Calculated properties

1. Al on Ga's site with added H near the interface of amorphous Al2O3 on amorphous InGa3Zn2O8, 2.1 Å into the amorphous InGa3Zn2O8 from interface 1: HISS (remark: one site in one model; not checked against measurements) binding energy (positive if bound) relative to a free H atom (Fermi level at the VBM of amorphous InGa3Zn2O8) 6.18 eV, binding energy (positive if bound) relative to a free H atom (Fermi level at mid-gap of amorphous InGa3Zn2O8) 4.28 eV, binding energy (positive if bound) relative to a free H atom (Fermi level at the CBM of amorphous InGa3Zn2O8) 2.37 eV
2. near-interfacial V_O defect with one H atom added, a-Al2O3 on a-InGaZnO4, 1.6 Å from interface 2 on the amorphous InGaZnO4 side: HISS (remark: one site in one model; not checked against measurements) binding energy (positive if bound) relative to a free H atom (Fermi level at the CBM of amorphous InGaZnO4) 2.56 eV
3. near-interface H-decorated C_Si defect in the polar-face SiO2/4H-SiC stack, 0.8 Å inside 4H-SiC from interface 1, SiO2/4H-SiC on the (0001) Si face: HSE (remark: one site in one model; includes a wider rearrangement of the stack; the passivant doesn't stay bonded at the defect; its depth differs with its charge; not checked against measurements) binding energy (positive if bound) relative to a free H atom (charge +2 before and after) 2.16 eV, binding energy (positive if bound) relative to a free H atom (Fermi level at the VBM of 4H-SiC) 2.99 eV
4. near-interfacial (V_In + H) defect in the a-Al2O3/bixbyite In2O3(001) heterostructure, 3.7 Å away from interface 1, within the bixbyite In2O3: r²SCAN (remark: one site in one model; not checked against measurements) binding energy (positive if bound) relative to a free H atom (charge 0 before and after) 4.57 eV, binding energy (positive if bound) relative to a free H atom (charge -1 before and after) 5.57 eV, binding energy (positive if bound) relative to a free H atom (charge -2 before and after) 5.60 eV, binding energy (positive if bound) relative to a free H atom (Fermi level at the VBM of bixbyite In2O3) 5.51 eV, binding energy (positive if bound) relative to a free H atom (Fermi level at mid-gap of bixbyite In2O3) 5.27 eV, binding energy (positive if bound) relative to a free H atom (Fermi level at the CBM of bixbyite In2O3) 5.06 eV
5. defect complex of Ti_Zn and H near the interface of amorphous Al2O3 on amorphous InGaZn4O7, 2.3 Å from interface 1 on the amorphous InGaZn4O7 side: HSE (remark: one site in one model; includes a wider rearrangement of the stack; not checked against measurements) binding energy (positive if bound) relative to a free H atom (charge +2 before and after) 2.02 eV, binding energy (positive if bound) relative to a free H atom (Fermi level at the VBM of amorphous InGaZn4O7) 4.69 eV, binding energy (positive if bound) relative to a free H atom (Fermi level at mid-gap of amorphous InGaZn4O7) 3.45 eV, binding energy (positive if bound) relative to a free H atom (Fermi level at the CBM of amorphous InGaZn4O7) 2.22 eV
6. N on O's site with added H near the interface of amorphous SiO2 on amorphous InGaZnO4 (model 2), 1.5 Å from interface 1 on the amorphous InGaZnO4 side: r²SCAN (remark: one site in one model; the passivant doesn't stay bonded at the defect; not checked against measurements) binding energy (positive if bound) relative to a free H atom (charge +1 before and after) 3.43 eV
7. near-interfacial V_In defect with one H atom added, a-Al2O3 on a-In3GaZn2O8, 2.3 Å from interface 1 on the amorphous In3GaZn2O8 side: r²SCAN (remark: one site in one model; includes a wider rearrangement of the stack; not checked against measurements) binding energy (positive if bound) relative to a free H atom (charge -1 before and after) 4.05 eV
8. complex of hydrogen with silicon-site phosphorus close to where SiO2 meets (001)-oriented Si, distance from interface 1 into the Si: 3.7 Å: r²SCAN (remark: one site in one model; not checked against measurements) binding energy (positive if bound) relative to a free H atom (Fermi level at mid-gap of Si) 1.54 eV, binding energy (positive if bound) relative to a free H atom (Fermi level at the CBM of Si) 1.92 eV
9. near-interfacial V_O defect with one H atom added, a-HfO2 on a-InGaZn4O7, 0.9 Å from interface 2 on the amorphous InGaZn4O7 side: HISS (remark: one site in one model; a nearby site is lower; a lower state of another sort isn't counted; a lower structure may be missing; the passivant doesn't stay bonded at the defect; its depth differs with its charge; not checked against measurements) binding energy (positive if bound) relative to a free H atom (Fermi level at the VBM of amorphous InGaZn4O7) 5.96 eV
10. an N dangling bond (backed by three Ga) with added H near the interface of SiO2 on the polar faces of GaN, 1.1 Å into the GaN from interface 2, the N face, (000-1), of GaN against SiO2: HSE (remark: one site in one model; a lower structure may be missing; not checked against measurements) binding energy (positive if bound) relative to a free H atom (charge 0 before and after) 4.68 eV, binding energy (positive if bound) relative to a free H atom (Fermi level at the VBM of GaN) 4.68 eV, binding energy (positive if bound) relative to a free H atom (Fermi level at mid-gap of GaN) 4.68 eV, binding energy (positive if bound) relative to a free H atom (Fermi level at the CBM of GaN) 3.30 eV
11. a Si dangling bond (backed by two Si and one O) with added H near the interface of Al2O3 on Si(001), 0.6 Å into the Si from interface 1, the upper (001) face of Si against Al2O3: HISS (remark: one site in one model; a lower structure may be missing; the same calculation in HSE06 missed its lab check) binding energy (positive if bound) relative to a free H atom (charge 0 before and after) 3.52 eV, binding energy (positive if bound) relative to a free H atom (Fermi level at the VBM of Si) 2.85 eV, binding energy (positive if bound) relative to a free H atom (Fermi level at mid-gap of Si) 3.52 eV, binding energy (positive if bound) relative to a free H atom (Fermi level at the CBM of Si) 3.40 eV
12. defect complex of Sn_In and H near the interface of amorphous HfO2 on amorphous In3GaZn2O8, 3.1 Å from interface 1 on the amorphous In3GaZn2O8 side: r²SCAN (remark: one site in one model; not checked against measurements) binding energy (positive if bound) relative to a free H atom (Fermi level at the VBM of amorphous In3GaZn2O8) 3.94 eV, binding energy (positive if bound) relative to a free H atom (Fermi level at mid-gap of amorphous In3GaZn2O8) 3.35 eV, binding energy (positive if bound) relative to a free H atom (Fermi level at the CBM of amorphous In3GaZn2O8) 2.76 eV
13. Si dangling bond (backed by two N and one O) with added H near the interface of Si4O5N2 on Si(001), 4.1 Å from interface 1 on the amorphous Si4O5N2 side: HSE (remark: one site in one model; a lower structure may be missing; not checked against measurements) binding energy (positive if bound) relative to a free H atom (charge 0 before and after) 2.96 eV, binding energy (positive if bound) relative to a free H atom (Fermi level at the VBM of Si) 2.96 eV, binding energy (positive if bound) relative to a free H atom (Fermi level at mid-gap of Si) 2.96 eV, binding energy (positive if bound) relative to a free H atom (Fermi level at the CBM of Si) 2.96 eV
14. As dangling bond (backed by one Al, one Ga and one In) with added H near the interface of Al2O3 on As-terminated In0.5Ga0.5As(001), in the In0.5Ga0.5As layer, 0.8 Å from its lower arsenic-terminated (001) boundary with Al2O3 (interface 2): HISS (remark: one site in one model; the defect moves or rebonds away from this site; a lower structure may be missing; not checked against measurements) binding energy (positive if bound) relative to a free H atom (Fermi level at the VBM of In0.5Ga0.5As) 2.04 eV, binding energy (positive if bound) relative to a free H atom (Fermi level at mid-gap of In0.5Ga0.5As) 2.46 eV